formula  case  functional  remark  Al 2p3/2 BE shift from the substrate signal [eV]
Al2O3 (amorphous, 7.2 surface F per nm²)  surface Al atom (bonded to F and 4 O, and to F of the adsorbate; 1.9 Å below the adsorbate-free surface's top heavy atom) beside intact adsorbed hexafluorobutadiene, adsorbed at a surface density of 0.90 × 10¹⁴ per cm²  HSE06 ΔSCF on r2SCAN+rVV10 geometries  its lab check passed, but had no case like this; one small patch, and a learned potential made the glass; the surface is metastable, as it has a lower form  0.88